amorphous InGaZnO4 of low density (5.24 g/cm³), O atom (bonded to 2 In and 1 Ga at 1.81 to 2.18 Å), defect-free, quenched sample 4 by r2SCAN (remark: such values missed their lab check; a learned potential made the glass) => ¹⁷O NMR quadrupolar coupling parameter C_Q 3.78 MHz, EFG tensor asymmetry 0.47
amorphous-phase In2O3, O atom (bonded to 4 In at 2.11 to 2.29 Å), quenched sample no. 3, free of defects by HSE06 on r2SCAN geometries (remark: such values missed their lab check; a learned potential made the glass; the sign means little, as η is near 1) => ¹⁷O NMR quadrupolar coupling parameter C_Q 2.93 MHz
In-Ga-Zn oxide (amorphous, 1:3:2 metal atomic ratio), O atom (bonded to 2 In and 1 Zn at 2.05 to 2.22 Å), quenched sample no. 7, free of defects by HSE06 on r2SCAN geometries (remark: such values missed their lab check; a learned potential made the glass) => ¹⁷O NMR quadrupolar coupling parameter C_Q 5.49 MHz
amorphous gallium zinc oxide with an atomic Ga:Zn ratio of 1:1, O atom (bonded to 2 Ga and 1 Zn; 3.12 Å from the defect) at an O vacancy holding one H (charge -1; as H on metal; the missing O was bonded to 1 Ga and 3 Zn; nearest metals Ga at 1.5 Å, Zn at 1.7 Å, Zn at 1.8 Å, Zn at 2.0 Å and Ga at 3.3 Å) by HSE06 on r2SCAN geometries (remark: such values missed their lab check; a learned potential made the glass; metals trap two of the electrons, and in HSE06 such forms are almost never as stable as charge +1) => ¹⁷O NMR quadrupolar coupling parameter C_Q 6.27 MHz
In-Ga-Zn oxide (amorphous, 2:2:1 metal atomic ratio), O atom (bonded to 3 In and 1 Ga; 3.55 Å from the defect) at interstitial H (charge +1; as a hydroxyl; nearest metals Ga at 2.3 Å, Ga at 2.3 Å, Zn at 2.4 Å, Zn at 2.5 Å and In at 2.6 Å) by HSE06 on r2SCAN geometries (remark: such values missed their lab check; a learned potential made the glass; includes a lasting rearrangement of the glass) => ¹⁷O NMR quadrupolar coupling parameter C_Q 2.80 MHz
amorphous In-Zn oxide (In:Zn = 1:3), O atom (bonded to 4 Zn; 2.89 Å from the defect) at interstitial H (charge -1; as a hydroxyl; nearest metals Zn at 2.2 Å, Zn at 2.4 Å, Zn at 2.4 Å, Zn at 2.4 Å and Zn at 2.4 Å) by r2SCAN (remark: such values missed their lab check; a learned potential made the glass; it may ionize in a larger cell; metals trap two of the electrons, and in HSE06 such forms are almost never as stable as charge +1) => ¹⁷O NMR quadrupolar coupling parameter C_Q 1.44 MHz, EFG tensor asymmetry 0.32
amorphous In-Ga oxide (In:Ga = 1:2), O atom (bonded to 3 Ga at 1.82 to 1.96 Å), defect-free, quenched sample 1 by r2SCAN with semicore states (remark: such values missed their lab check; a learned potential made the glass) => ¹⁷O NMR quadrupolar coupling parameter C_Q 4.78 MHz
amorphous In-Ga-Zn oxide (In:Ga:Zn = 3:1:1), O atom (bonded to 4 In; 3.17 Å from the defect) at an O vacancy (charge 0; the missing O was bonded to 2 In, 1 Ga and 1 Zn; nearest metals In at 1.4 Å, Ga at 1.7 Å, Zn at 2.5 Å, In at 2.5 Å and In at 3.7 Å) by HSE06 on r2SCAN geometries (remark: such values missed their lab check; a learned potential made the glass) => ¹⁷O NMR quadrupolar coupling parameter C_Q 5.58 MHz
In-Ga-Zn oxide (amorphous, 3:1:2 metal atomic ratio), O atom (bonded to 2 In and 1 Ga at 1.82 to 2.16 Å), quenched sample no. 1, free of defects by HSE06 on r2SCAN geometries (remark: such values missed their lab check; a learned potential made the glass) => ¹⁷O NMR quadrupolar coupling parameter C_Q 4.58 MHz
In-Ga-Zn oxide (amorphous, 2:1:2 metal atomic ratio), O atom (bonded to 1 In, 1 Ga and 2 Zn at 1.90 to 2.18 Å), quenched sample no. 1, free of defects by r2SCAN with semicore states (remark: such values missed their lab check; a learned potential made the glass) => ¹⁷O NMR quadrupolar coupling parameter C_Q -2.74 MHz
amorphous In-Ga-Zn oxide (In:Ga:Zn = 2:1:1), O atom (bonded to 1 In, 1 Ga and 2 Zn; 3.24 Å from the defect) at an O vacancy (charge +2; the missing O was bonded to 1 In and 2 Ga; nearest metals In at 2.0 Å, Ga at 2.6 Å, Ga at 2.7 Å, Zn at 3.1 Å and Zn at 3.3 Å) by LAK on r2SCAN geometries (remark: such values missed their lab check; a learned potential made the glass) => ¹⁷O NMR quadrupolar coupling parameter C_Q 2.49 MHz
In-Ga-Zn oxide (amorphous, 1:1:4 metal atomic ratio), O atom (bonded to 1 In and 3 Zn; 2.66 Å from the defect) at an O vacancy (charge 0; the missing O was bonded to 1 In and 3 Zn; nearest metals Zn at 1.5 Å, Zn at 1.7 Å, Zn at 1.8 Å, In at 2.3 Å and Zn at 3.3 Å) by r2SCAN (remark: such values missed their lab check; a learned potential made the glass) => ¹⁷O NMR quadrupolar coupling parameter C_Q -1.58 MHz, EFG tensor asymmetry 0.82
In-Ga-Zn oxide (amorphous, 5:1:3 metal atomic ratio), O atom (bonded to 3 In and 1 Ga; 3.25 Å from the defect) at interstitial H (charge -1; as a hydroxyl; nearest metals Ga at 2.4 Å, Ga at 2.5 Å, In at 2.6 Å, Zn at 3.0 Å and In at 3.1 Å) by LAK on r2SCAN geometries (remark: such values missed their lab check; a learned potential made the glass; it may ionize in a larger cell; metals trap two of the electrons, and in HSE06 such forms are almost never as stable as charge +1; includes a lasting rearrangement of the glass) => ¹⁷O NMR quadrupolar coupling parameter C_Q 2.49 MHz
In-Ga-Zn oxide (amorphous, 4:1:1 metal atomic ratio), O atom (bonded to 3 In at 2.05 to 2.15 Å), quenched sample no. 4, free of defects by LAK on r2SCAN geometries (remark: such values missed their lab check; a learned potential made the glass; the sign means little, as η is near 1) => ¹⁷O NMR quadrupolar coupling parameter C_Q 4.97 MHz
In-Ga-Zn oxide (amorphous, 1:1:2 metal atomic ratio), O atom (bonded to 2 Ga and 1 Zn; 3.73 Å from the defect) at interstitial H (charge -1; as H on metal; nearest metals Ga at 1.6 Å, Zn at 2.1 Å, Ga at 2.6 Å, Zn at 2.7 Å and Ga at 3.1 Å) by LAK on r2SCAN geometries (remark: such values missed their lab check; a learned potential made the glass; usually not the lowest form at this charge) => ¹⁷O NMR quadrupolar coupling parameter C_Q 5.09 MHz
amorphous indium zinc oxide with an atomic In:Zn ratio of 1:1, O atom (bonded to 2 In and 2 Zn; 3.37 Å from the defect) at an O vacancy holding one H (charge +1; as H on metal; the missing O was bonded to 1 In and 3 Zn; nearest metals Zn at 1.9 Å, Zn at 2.0 Å, Zn at 2.1 Å, Zn at 2.7 Å and In at 3.0 Å) by r2SCAN (remark: such values missed their lab check; a learned potential made the glass; includes a lasting rearrangement of the glass; the sign means little, as η is near 1) => ¹⁷O NMR quadrupolar coupling parameter C_Q -0.93 MHz, EFG tensor asymmetry 0.98